Calculated properties

According to r2SCAN, Ti2Cr3Si (P63/mmc) has an electrons per atom (filled shells, Ti 3d) of 2.9, a band centre from the Fermi level (filled shells, Ti 3d) of -1.41 eV, an electrons per atom (filled shells, Cr 3d) of 5.3, a band centre from the Fermi level (filled shells, Cr 3d) of -1.72 eV, an electrons per atom (filled shells, Si 3p) of 3.1 and a band centre from the Fermi level (filled shells, Si 3p) of -3.68 eV. According to HSE06, RbPuGeS4 (P-1) has a computed least direct gap of 2.88 eV. According to r2SCAN, Mo1 Nb10 (C2/m, monoclinic) has an interband ε2 (0.5 eV) of 86, an interband ε2 (0.75 eV) of 25, an interband ε2 (1 eV) of 14, an interband ε2 (1.25 eV) of 15, an interband ε2 (1.5 eV) of 18 and an interband ε2 (2 eV) of 22. According to r2SCAN+rVV10, Cs3 Np1 S8 U3 (R-3m, rhombohedral) has a mean Bader basin volume (Cs) of 37.3 Å³, a mean Bader basin volume (U) of 21.1 Å³, a mean Bader basin volume (Np) of 21.0 Å³ and a mean Bader basin volume (S) of 32.5 Å³. At the r2SCAN level, Ge2 Hf1 O7 Sr1 (C2, monoclinic) shows an electrons per atom (filled shells, O 2p) of 5.1 and a band centre from the valence band top (filled shells, O 2p) of -1.99 eV. According to r2SCAN, Cu1 Pd3 Y4 (Pmm2, orthorhombic) has an interband ε2 (3 eV) of 8.0 and an interband ε2 (5 eV) of 6.5. At the r2SCAN level, La1 O6 Pd1 Sb1 (P-31c, trigonal) shows an electrons per atom (filled shells, Sb 5s) of 0.7, a band centre from the valence band top (filled shells, Sb 5s) of -7.59 eV, an electrons per atom (filled shells, Sb 5p) of 1.0, a band centre from the valence band top (filled shells, Sb 5p) of -4.48 eV, an electrons per atom (filled shells, O 2p) of 4.9 and a band centre from the valence band top (filled shells, O 2p) of -2.46 eV. At the r2SCAN level, Al4 Ba2 Ir1 Pt1 (Amm2, orthorhombic) (remark: metallic, and in good metals electrons carry most of the heat) shows a bulk over shear modulus of 2.04, a longitudinal sound speed of 3.98 km/s, a transverse sound speed of 2.17 km/s, a mean sound speed of 2.42 km/s, a Debye temperature of 249 K and a minimum lattice thermal conductivity of 0.55 W/(m K). At the r2SCAN level, Sc6CuZn3 (P21/m) shows a nearest neighbours (Sc–Cu) of 2.58 Å and a nearest neighbours (Sc–Zn) of 2.74 Å. According to r2SCAN+rVV10, CsEuZnSe3 (Cmcm) has a band centre from the Fermi level (filled shells, Zn 3d) of -6.40 eV, an electrons per atom (filled shells, Se 4p) of 4.8 and a band centre from the Fermi level (filled shells, Se 4p) of -1.69 eV. At the r2SCAN level, Au4 In2 La1 Mg1 (R-3m, rhombohedral) shows a colour CIELAB (L*) of 84, a colour CIELAB (a*) of 2, a colour CIELAB (b*) of 3 and a colour CIELAB (C*) of 3. According to HSE06, As3 Be3 Ho1 (R-3, rhombohedral) (remark: 4f levels left out) has a computed least direct gap of 1.51 eV. At the r2SCAN shifted to the HSE06 gap level, moëloite (Pb<sub>6</sub>Sb<sub>6</sub>S<sub>17</sub>) shows a refractive index at long wavelengths of 3.17, an electronic permittivity of 10.1, a refractive index at 589 nm of 3.85, a birefringence at long wavelengths of 0.370, a birefringence at 589 nm of 0.563 and an onset of direct absorption at 1 per μm of 2.09 eV. At the r2SCAN level, Cu1 Ir1 Mn1 S4 (Imma, orthorhombic) shows a shear modulus of 45.3 GPa, a Young's modulus of 119 GPa, a Poisson ratio of 0.31, a density of 6.14 g/cm³, a hydrostatic bulk modulus of 102 GPa and a universal anisotropy index of 0.09. At the r2SCAN level, Cu5 In1 Sr12 (Immm, orthorhombic) shows an energy of formation of 0.0 eV/atom. According to r2SCAN shifted to the HSE06 gap, Bi1 Ca2 Ir1 O8 (Cmmm, orthorhombic) has a refractive index at long wavelengths of 2.71, an electronic permittivity of 7.34, a refractive index at 589 nm of 3.57, a birefringence at long wavelengths of 0.633, a birefringence at 589 nm of 1.309 and an onset of direct absorption at 1 per μm of 1.55 eV.